When La6MgGa2 [Immm] is calculated with r2SCAN meta-GGA, the resistivity times mean free path along worst axis is 40.4 ×10⁻¹⁶ Ω m² and the spin polarisation of current is 4 %.
When BiSbF8 [P2_1/m] is calculated with r²SCAN+rVV10, the gap slope with pressure is -23.5 meV/GPa, the calculated gap slope with log volume is 0.86 eV, the calculated least direct gap slope with log volume is 0.61 eV and the hydrostatic bulk modulus is 36.4 GPa.